* InNS₂Zn₂ (space group No. 44): HSE06 calculated band gap 2.00 eV
* lanthanum molybdenum oxide (La₇Mo₇O₃₀) (space group No. 2): Boltzmann equation in r²SCAN+U relative contribution of phonon coherences to the lattice thermal conductivity at 300 K (BTE, r2SCAN+U) 29.51 %, mean phonon Γ/ω at 300 K (r2SCAN+U BTE) 3.02 %
* Cd2GaAlSb2Te2 (space group Pm): HSE06 calculated band gap 1.40 eV
* CoAu2AlO4 (space group P2/m): HSE06 calculated lowest direct bandgap 2.06 eV, calculated band gap including spin-orbit coupling 1.23 eV
* Cu₃Ga₃Hg₄Mg₄Te₁₄ (space group No. 21): r2SCAN compression modulus 44 GPa
* Pb5Bi3 (space group Cmmm), start: r²SCAN: G0W0@r²SCAN hot-electron lifetime at 2 eV (G0W0) 8.4 fs, hot-electron inelastic mean free path at 2 eV calculated with G0W0 7.9 nm, inelastic lifetime τ of 2 eV holes in the G0W0 approximation 10.5 fs, inelastic mean free path (IMFP) of 2 eV holes from G₀W₀ 10.1 nm, hot-electron inelastic mean free path at 5 eV calculated with G0W0 1.4 nm
* ordered Hg₀.₄Zn₀.₆S (space group No. 5): r²SCANh static k value 12.1
* HfZnGa₂ intermetallic (space group No. 123): PBEsol compression modulus 116 GPa
* chalcopyrite copper aluminum selenide: HSE06 calculated lowest direct bandgap 2.33 eV, calculated band gap including spin-orbit coupling 2.29 eV; vs experiment: band gap 2.6 eV, band gap 2.67 eV (chalcopyrite, 298 K)
* chromium heminitride (space group No. 14): r²SCAN, with independent particles film extinction coefficient at 365 nm 2.76, n_film(365 nm) 2.73
* iron rhodium oxide (FeRh₁₅O₂₄) (space group No. 1): r²SCAN+U D_calc 7.96 g cm⁻³, signed distance to the hull of all other phases (positive above) 6 meV/atom
* calcium iridium nitride (Ca₃IrN₃) (space group No. 63): r2SCAN D_calc 5.41 g cm⁻³, signed distance to the hull of all other phases (positive above) -12 meV/atom, cohesive energy (E_coh) 4.80 eV/atom, DOS at EF 0.42 per eV per atom